Task: estimate the LAK on r2SCAN geometries result for the O atom (of those within 4 Å) whose 1s level changes most at an O vacancy (charge 0) in amorphous indium-gallium oxide (3:1 In:Ga) (remark: such values missed their lab check; a learned potential made the glass; some sites may ionize in a larger cell; some sites aren't minima in HSE06; some sites include a lasting rearrangement of the glass).
Answer: absolute value of C_Q(¹⁷O), averaged over 28 sites 3.61 MHz, min abs(C_Q) of ¹⁷O over 28 sites 1.16 MHz, greatest magnitude of C_Q = e²qQ/h for ¹⁷O among 28 sites 6.42 MHz, standard deviation (1σ) of the magnitude of the ¹⁷O quadrupolar coupling constant C_Q over 28 sites 1.56 MHz, 10-site mean of the magnitude of C_Q = eQV_zz/h for O-17 bound to 2 In and 1 Ga 4.73 MHz and 3-site mean of the magnitude of C_Q = eQV_zz/h for O-17 bound to 2 In and 2 Ga 2.28 MHz

Q: What does LAK on r2SCAN geometries give for the O atom (of those within 4 Å) whose 1s level changes most at an O vacancy holding two H (charge 0) in amorphous multicomponent oxide with In, Ga and Zn cations in a mole ratio of 2:1:1 (remark: such values missed their lab check; a learned potential made the glass; some sites include a lasting rearrangement of the glass)?
A: The absolute value of C_Q(¹⁷O), averaged over 8 sites is 2.52 MHz, the min abs(C_Q) of ¹⁷O over 8 sites is 1.43 MHz, the greatest magnitude of C_Q = e²qQ/h for ¹⁷O among 8 sites is 4.20 MHz and the standard deviation (1σ) of the magnitude of the ¹⁷O quadrupolar coupling constant C_Q over 8 sites is 0.92 MHz.

Q: What does HSE06 on r2SCAN geometries give for the O atom (of those within 4 Å) whose 1s level changes most at an O vacancy (charge +2) in amorphous indium-gallium oxide (1:5 In:Ga) (remark: such values missed their lab check; a learned potential made the glass; some sites aren't minima in HSE06; most sites include a lasting rearrangement of the glass)?
A: The absolute value of C_Q(¹⁷O), averaged over 38 sites is 5.42 MHz, the min abs(C_Q) of ¹⁷O over 38 sites is 2.50 MHz, the greatest magnitude of C_Q = e²qQ/h for ¹⁷O among 38 sites is 7.73 MHz, the standard deviation (1σ) of the magnitude of the ¹⁷O quadrupolar coupling constant C_Q over 38 sites is 1.29 MHz, the mean ¹⁷O abs(C_Q), 4 sites bonded to 2 Ga is 5.46 MHz and the mean ¹⁷O abs(C_Q), 20 sites bonded to 3 Ga is 5.73 MHz.

Task: estimate the HSE06 on r2SCAN geometries result for a hydroxyl's O at interstitial H (charge -1; with two electrons trapped on metals) in a-InGaZnO4 obtained at a quenching rate of 270 K ps⁻¹ (remark: such values missed their lab check; a learned potential made the glass; some sites may ionize in a larger cell; some sites aren't minima in HSE06; most sites include a lasting rearrangement of the glass; most sites are probably less stable than at charge +1).
Answer: absolute value of C_Q(¹⁷O), averaged over 34 sites 5.58 MHz, min abs(C_Q) of ¹⁷O over 34 sites 3.51 MHz, greatest magnitude of C_Q = e²qQ/h for ¹⁷O among 34 sites 7.36 MHz and standard deviation (1σ) of the magnitude of the ¹⁷O quadrupolar coupling constant C_Q over 34 sites 1.12 MHz

Task: estimate the HSE06 on r2SCAN geometries result for a hydroxyl's O at interstitial H (charge -1; with two electrons trapped on metals) in amorphous In2O3 (a-In2O3) (remark: such values missed their lab check; a learned potential made the glass; most sites may ionize in a larger cell; some sites aren't minima in HSE06; most sites include a lasting rearrangement of the glass; most sites are probably less stable than at charge +1).
Answer: absolute value of C_Q(¹⁷O), averaged over 35 sites 5.07 MHz, min abs(C_Q) of ¹⁷O over 35 sites 2.75 MHz, greatest magnitude of C_Q = e²qQ/h for ¹⁷O among 35 sites 6.87 MHz, standard deviation (1σ) of the magnitude of the ¹⁷O quadrupolar coupling constant C_Q over 35 sites 1.16 MHz, mean ¹⁷O abs(C_Q), 4 sites bonded to 2 In 5.93 MHz and mean ¹⁷O abs(C_Q), 30 sites bonded to 3 In 5.00 MHz

Task: estimate the HSE06 on r2SCAN geometries result for the O atom (of those within 4 Å) whose 1s level changes most at an O vacancy (charge 0) in amorphous multicomponent oxide with In, Ga and Zn cations in a mole ratio of 1:4:1 (remark: such values missed their lab check; a learned potential made the glass; some sites may ionize in a larger cell; some sites include a lasting rearrangement of the glass).
Answer: absolute value of C_Q(¹⁷O), averaged over 32 sites 4.62 MHz, min abs(C_Q) of ¹⁷O over 32 sites 0.96 MHz, greatest magnitude of C_Q = e²qQ/h for ¹⁷O among 32 sites 7.29 MHz, standard deviation (1σ) of the magnitude of the ¹⁷O quadrupolar coupling constant C_Q over 32 sites 1.48 MHz, mean ¹⁷O abs(C_Q), 8 sites bonded to 3 Ga 5.20 MHz and 8-site mean of the magnitude of C_Q = eQV_zz/h for O-17 bound to 1 In and 2 Ga 5.22 MHz

Q: What does LAK on r2SCAN geometries give for a hydroxyl's O at interstitial H (charge -1; with two electrons trapped on metals) in amorphous indium-zinc oxide (1:3 In:Zn) (remark: such values missed their lab check; a learned potential made the glass; most sites may ionize in a larger cell; most sites include a lasting rearrangement of the glass; most sites are probably less stable than at charge +1)?
A: The mean ¹⁷O abs(C_Q), 7 sites bonded to 3 Zn is 5.43 MHz.

Q: What does HSE06 on r2SCAN geometries give for a hydroxyl's O at interstitial H (charge -1; with two electrons trapped on metals) in amorphous In-Zn oxide (In:Zn = 5:1) (remark: such values missed their lab check; a learned potential made the glass; most sites may ionize in a larger cell; some sites aren't minima in HSE06; most sites include a lasting rearrangement of the glass; most sites are probably less stable than at charge +1)?
A: The absolute value of C_Q(¹⁷O), averaged over 29 sites is 4.94 MHz, the min abs(C_Q) of ¹⁷O over 29 sites is 1.63 MHz, the greatest magnitude of C_Q = e²qQ/h for ¹⁷O among 29 sites is 6.99 MHz, the standard deviation (1σ) of the magnitude of the ¹⁷O quadrupolar coupling constant C_Q over 29 sites is 1.36 MHz, the 7-site mean of the magnitude of C_Q = eQV_zz/h for O-17 bound to 2 In and 1 Zn is 4.32 MHz and the mean ¹⁷O abs(C_Q), 12 sites bonded to 3 In is 4.91 MHz.

Task: estimate the LAK on r2SCAN geometries result for the O atom (of those within 4 Å) whose 1s level changes most at an O vacancy (charge +2) in amorphous gallium-zinc oxide (2:1 Ga:Zn) (remark: such values missed their lab check; a learned potential made the glass; some sites include a lasting rearrangement of the glass).
Answer: mean ¹⁷O abs(C_Q), 9 sites bonded to 3 Ga 5.73 MHz, 3-site mean of the magnitude of C_Q = eQV_zz/h for O-17 bound to 3 Ga and 1 Zn 3.55 MHz and 3-site mean of the magnitude of C_Q = eQV_zz/h for O-17 bound to 1 Ga and 3 Zn 4.01 MHz

Q: What does LAK on r2SCAN geometries give for the O atom (of those within 4 Å) whose 1s level changes most at an O vacancy (charge +2) in amorphous multicomponent oxide with In, Ga and Zn cations in a mole ratio of 3:2:1 (remark: such values missed their lab check; a learned potential made the glass; some sites aren't minima in HSE06; some sites include a lasting rearrangement of the glass)?
A: The mean ¹⁷O abs(C_Q), 3 sites bonded to 3 In is 4.51 MHz, the 4-site mean of the magnitude of C_Q = eQV_zz/h for O-17 bound to 3 In and 1 Ga is 2.58 MHz, the mean ¹⁷O abs(C_Q), 3 sites bonded to 4 In is 3.06 MHz, the 3-site mean of the magnitude of C_Q = eQV_zz/h for O-17 bound to 1 In and 2 Ga is 5.70 MHz, the size of the quadrupole coupling C_Q of ¹⁷O, mean over the 5 sites where it's bonded to 1 In, 1 Ga and 1 Zn is 4.35 MHz and the size of the quadrupole coupling C_Q of ¹⁷O, mean over the 3 sites where it's bonded to 1 In, 1 Ga and 2 Zn is 3.26 MHz.

Q: What does r2SCAN give for a hydroxyl's O at interstitial H (charge +1) in amorphous Ga2O3 (a-Ga2O3) (remark: such values missed their lab check; a learned potential made the glass; some sites include a lasting rearrangement of the glass)?
A: The absolute value of C_Q(¹⁷O), averaged over 31 sites is 6.22 MHz, the min abs(C_Q) of ¹⁷O over 31 sites is 3.11 MHz, the greatest magnitude of C_Q = e²qQ/h for ¹⁷O among 31 sites is 8.16 MHz, the standard deviation (1σ) of the magnitude of the ¹⁷O quadrupolar coupling constant C_Q over 31 sites is 1.07 MHz, the mean ¹⁷O abs(C_Q), 26 sites bonded to 2 Ga is 6.52 MHz and the mean ¹⁷O abs(C_Q), 5 sites bonded to 3 Ga is 4.69 MHz.

Task: estimate the r2SCAN result for a hydroxyl's O at interstitial H (charge -1; with two electrons trapped on metals) in amorphous indium-zinc oxide (1:2 In:Zn) (remark: such values missed their lab check; a learned potential made the glass; most sites may ionize in a larger cell; most sites include a lasting rearrangement of the glass; most sites are probably less stable than at charge +1).
Answer: 8-site mean of the magnitude of C_Q = eQV_zz/h for O-17 bound to 1 In and 2 Zn 5.51 MHz, mean ¹⁷O abs(C_Q), 3 sites bonded to 2 Zn 5.51 MHz and mean ¹⁷O abs(C_Q), 7 sites bonded to 3 Zn 5.82 MHz